DFT results

| Compound | System | Method | Remark | Length of the newly formed H-Ge bond in the product [Å] |
|---|---|---|---|---|
| otherwise clean Si0.5Ge0.5(001)-2×1, strained to the lattice of Si (−2.0%) | reaction BH* → B* + H* (decomposition of an adsorbed fragment; the group's H moves to a surface Ge atom that is bonded to its site) bridging neighbouring atoms of two dimers in one row (Si and Si), 2.36 nm² cell | r2SCAN+rVV10 | one random arrangement of the alloy; the reference surface relaxed to a lower form; the surface rearranged as it relaxed | 1.54 |